Formula	Symmetry	Method	ΔH_mix relative to BaSrHf₂O₆ (Cmcm) and BaSrZr₂O₆ (Cmcm) [meV/atom]
BaHfO₆SrZr	No. 15	r²SCAN	0.265
Ba₂HfO₁₂Sr₂Zr₃	No. 2	GGA-PBE	0.229